compound; space group; case; method; remark; result
m-hafnium dioxide; -; substitutional Sr on the Hf site adjacent to substitutional N on the O site, charge -1, on the O site with 3 Hf at 2.04 to 2.14 Å, atom: Hf with 6 O at 1.96 to 2.40 Å and 1 N at 2.10 Å, 2.1 Å from the defect; HSE06 ΔSCF on r2SCAN geometries; "such values missed their lab check, which had only other elements; the frozen core may make Hf's shifts 10 to 20% too large"; core-level Hf 4f binding-energy shift (relative to the perfect crystal) -0.63 eV
o-HfO2(100)/a-SiO2 heterostructure; -; "Hf atom (bonded to 1 H at 1.95 Å and 7 O at 2.02 to 2.35 Å; bonded to the added H; 1.0 Å into the orthorhombic HfO2 from the interface) at interstitial H (charge -1; 1.1 Å into the orthorhombic HfO2 from the interface) in a stack"; PBEsol ΔSCF on HSE06 geometries; "atoms' shifts narrowly missed their lab check; one small model of the interface; the frozen core made Hf's shifts 21% too large in test molecules"; "core-level Hf 4f binding-energy shift (relative to the same atom without the defect) -0.64 eV; initial-state part of the Hf 4f shift (relative to the same atom without the defect) -0.52 eV; final-state (screening) part of the Hf 4f shift (relative to the same atom without the defect) -0.12 eV"
beta-Si3N4; P63/m; Hf on Si's site next to Mg on Si's site, charge -2, atom: Hf with 5 N at 1.89 to 2.70 Å, part of the defect; HSE06 ΔSCF on r2SCAN geometries; "such values missed their lab check, which had only other elements; the frozen core may make Hf's shifts 10 to 20% too large"; core-level Hf 4f binding-energy shift (relative to Hf on Si's site at charge 0) -1.50 eV
1L WSe2 covered by amorphous HfO2; -; "Hf atom (bonded to 1 H at 1.87 Å and 6 O at 2.03 to 2.51 Å; bonded to the added H; 2.7 Å into the amorphous HfO2 from the interface) at interstitial H (charge -1; 1.2 Å into the amorphous HfO2 from the interface) in a stack"; PBEsol ΔSCF on HSE06+D3(BJ) geometries; "atoms' shifts narrowly missed their lab check; one small model of the interface; the frozen core made Hf's shifts 21% too large in test molecules"; "core-level Hf 4f binding-energy shift (relative to the same atom without the defect) -0.93 eV; initial-state part of the Hf 4f shift (relative to the same atom without the defect) -0.82 eV; final-state (screening) part of the Hf 4f shift (relative to the same atom without the defect) -0.11 eV"
A-type lanthanum(III) oxide; -; substitutional N on the O site adjacent to substitutional Hf on the La site, charge -2, on the O site with 4 La at 2.37 to 2.45 Å, atom: Hf with 1 N at 2.02 Å and 4 O at 2.07 to 2.23 Å, part of the defect; PBEsol ΔSCF on r2SCAN geometries; "such values missed their lab check, which had only other elements; the frozen core may make Hf's shifts 10 to 20% too large"; core-level Hf 4f binding-energy shift (relative to Hf on La's site at charge +1) -1.22 eV
amorphous HfO2 on monolayer MoS2; -; "Hf atom (bonded to 5 O at 1.95 to 2.31 Å and 1 S at 2.52 Å; 2.3 Å from the defect's centre; 2.2 Å into the amorphous HfO2 from the interface) at an O vacancy (charge 0; 1.1 Å into the amorphous HfO2 from the interface) in a stack"; r2SCAN ΔSCF on HSE06+D3(BJ) geometries; "atoms' shifts narrowly missed their lab check; one small model of the interface; includes a wider rearrangement of the stack; atoms move off their sites; the frozen core made Hf's shifts 21% too large in test molecules"; core-level Hf 4f binding-energy shift (relative to the same atom without the defect) 0.10 eV
monoclinic HfO2(001) between TiN(111) electrodes; -; "Hf atom (bonded to 5 O at 1.97 to 2.23 Å; bonded to the added O; 2.6 Å into the monoclinic HfO2(001) from the electrode's outer plane) at interstitial O (0.9 Å outside the electrode's outer plane) in a stack"; r2SCAN ΔSCF; "atoms' shifts narrowly missed their lab check; one small model of the interface; without the defect, a final state screened by an electron from the metal, up to 1 eV under the poorly screened one; a final state screened by an electron from the metal, up to 1 eV under the poorly screened one; the frozen core made Hf's shifts 21% too large in test molecules"; core-level Hf 4f binding-energy shift (relative to the same atom without the defect) 0.04 eV
ordered Hf0.5Zr0.5O2; #7; substitutional N on the O site adjacent to substitutional La on the Hf site, polar orthorhombic phase, Hf and Zr in alternate (001) planes, charge +2, on the O site with 2 Hf at 2.12 to 2.24 Å and 2 Zr at 2.15 to 2.26 Å, atom: Hf with 7 O at 1.96 to 2.80 Å and 1 N at 2.13 Å, 2.1 Å from the defect; PBEsol ΔSCF on r2SCAN geometries; "such values missed their lab check, which had only other elements; the frozen core may make Hf's shifts 10 to 20% too large"; core-level Hf 4f binding-energy shift (relative to the perfect crystal) 0.01 eV